First-principles data

Q: What does PBEsol give for ordered Mg0.5Zn0.5Se (#160)?
A: The hole mass (harmonic mean over directions) is 0.298 m_e.

Q: What does r2SCAN give for O6 Si2 Sn1 Zn1 (#15) (+1.5% biaxial strain in the (100) plane) (remark: doubtful)?
A: The hole mass (harmonic mean over directions) is 4.212 m_e.

Q: What does PBE give for cubic perovskite rubidium lead bromide (at 4 GPa)?
A: The hole mass (harmonic mean over directions) is 0.096 m_e.

Task: estimate the GLLB-SC result for Cs2HfS3 (P21/m) (-2.25% uniaxial strain along [001]) (remark: doubtful).
Answer: hole mass (harmonic mean over directions) 0.965 m_e

Task: estimate the LDA result for Li2TiWF12 (R-3m) (remark: doubtful).
Answer: hole mass (harmonic mean over directions) 5.657 m_e

Task: estimate the PBE result for a freestanding sheet of ordered Sb2Se1.5Te1.5 (remark: doubtful: the gap is so narrow that the bands may be inverted).
Answer: hole mass (harmonic mean over directions) 0.444 m_e

Task: estimate the PBE+D3(BJ) result for CuAu-ordered Ga0.5Al0.5N.
Answer: hole mass (harmonic mean over directions) 0.510 m_e, shear modulus (Hill average) 111.4 GPa, Young's modulus (Hill average) 279.2 GPa, elastic constant C11 373.0 GPa and elastic constant C12 49.77 GPa

Q: What does LDA give for chalcopyrite silver aluminum telluride (+2.25% biaxial strain in the (001) plane)?
A: The hole mass (harmonic mean over directions) is 0.204 m_e.

Task: estimate the PBEsol result for Al7As6Sb (R3m).
Answer: hole mass (harmonic mean over directions) 0.284 m_e

Q: What does rev-vdW-DF2 give for Al1 B3 N4 (#25) (at 2 GPa) (remark: doubtful)?
A: The hole mass (harmonic mean over directions) is 1.148 m_e.

Q: What does GFN1-xTB (tight binding) give for ordered Sn0.2Si0.8C (#156) (+1.5% biaxial strain in the (0001) plane)?
A: The hole mass (harmonic mean over directions) is 1.273 m_e, the energy relative to the unstrained cell is 7.798 meV/atom and the mean in-plane stress, positive in tension is 6.970 GPa.

Q: What does r2SCAN give for Al1 Ga3 In2 P6 (#156)?
A: The hole mass (harmonic mean over directions) is 0.275 m_e.